First-principles data

elementary step (CH$_3$)$_3$CNH$_2$* ⟶ CH$_3$C(CH$_2$)(CH$_3$)NH$_2$* + H* on a Ru(0001) surface precovered with 1,5-cyclooctadiene at 1.3 nm⁻², 1.59 nm² cell, cod: 1,5-cyclooctadiene | harmonic transition-state theory on optB88-vdW//rev-vdW-DF2 (remark: the same calculation in rev-vdW-DF2 missed its lab check on clean surfaces' barriers; any barrier to entering the layer is left out; may be too fast, as any rise to the separated fragments isn't counted) | log10 of the probability of reaction per impinging gas molecule at 300 °C, provided the layer does not block it -0.3
MoO$_2$F$_2$(a) → MoO$_2$F(a) + F(a) on the Mo(110) surface with a preadsorbed silicon density of 10.7 atoms/nm², supercell area of 1.12 nm² | harmonic transition-state theory on rev-vdW-DF2 (remark: this method missed its lab check on clean surfaces' barriers; no saddle, as the path falls straight to the products; may be too fast, as any rise to the separated fragments isn't counted) | base-10 logarithm of the reactive sticking coefficient at 300 °C 0.0